Simulation summary

Crystal; Symmetry; System; Functional; Remark; Result
Cu4Ni; #87; -; LDA; doubtful: it includes the strain energy of another functional's geometry; formation energy 0.01 eV/atom
ordered CdS0.2Se0.6Te0.2; #160; uniaxial strain ∥ [11-20]: +2.4%; PBEsol; -; "energy relative to the unstrained cell 2.141 meV/atom; uniaxial stress, positive in tension 1.012 GPa"